First-principles data

TM gives strontium selenide (SrSe4) (space group Cmmm, #65) a theoretical band-gap energy of 0.0 eV. HSE06 gives LaAgAl6 (space group P4/mmm) (on the lattice of SrAgAl6) a theoretical band-gap energy of 0.0 eV. r2SCAN+SOC gives Ru3Al5 (space group P2/m) a theoretical band-gap energy of 0.0 eV. HSE06 predicts that lanthanum gallium silicide (La2GaSi2) (space group Immm, #71) has a theoretical band-gap energy of 0.0 eV.